Computed values

When MoCoPt6 (P4/mmm) is calculated with LDA (VWN) (remark: not the ground state), the magnetic moment per atom is 0.0 μB per atom. When Hf5Ir4Co (P4/mmm) is calculated with BLYP (remark: not the ground state), the magnetic moment per atom is 0.1 μB per atom. When Nb3VAs4Te4 (C2) (under an applied pressure of 4 GPa) is calculated with PBEsol, the magnetic moment per atom is 0.0 μB per atom. When FeCo3Al4 (P4/mmm) is calculated with PBEsol, the magnetic moment per atom is 0.0 μB per atom. We ran r²SCAN on Cr8Co (I4/mmm) (+2.4% [100] uniaxial strain) (remark: doubtful) and found that its magnetic moment per atom is 0.4 μB per atom. When Fe4Sb5O13 (P-1) is calculated with HISS (remark: not the ground state), the magnetic moment per atom is 0.9 μB per atom. We ran PBEsol on Ba3MnSb2O6 (P-3m1) (under an applied pressure of 6 GPa) and found that its magnetic moment per atom is 0.4 μB per atom. When CoPt6In (P4/mmm) is calculated with LDA (remark: not the ground state), the magnetic moment per atom is 0.4 μB per atom. When Ir4CoAl5 (P4/mmm) (-1.2% biaxial strain in the (001) plane) is calculated with MS2, the magnetic moment per atom is 0.1 μB per atom. We ran WC on Fe5Si (P-3m1) ((0001) biaxial strain, ε_∥ = +1%, ε_⊥ = 0) and found that its magnetic moment per atom is 1.6 μB per atom. We ran r²SCAN on C4H12Br4FeAs (F-43m) and found that its magnetic moment per atom is 0.2 μB per atom. We ran PBEsol on Mn3Al2Si (Cmmm) and found that its magnetic moment per atom is 1.0 μB per atom. We ran HSEsol on MnTiF6 (P-1) and found that its magnetic moment per atom is 0.0 μB per atom. When Ba3SrFe2Se9 (P3m1) is calculated with WC (remark: not the ground state), the magnetic moment per atom is 0.0 μB per atom. When Co3Pt5 (Cmmm) (FM) is calculated with LAK, the magnetic moment per atom is 1.1 μB per atom. We ran r²SCAN on CaIrO3-type Fe2O3 ((001) plane strained biaxially by -2.4%) and found that its magnetic moment per atom is 2.0 μB per atom. Experiment gives unstrained Fe2O3 (γ) a saturation moment per atom of 0.48 μB (0 K).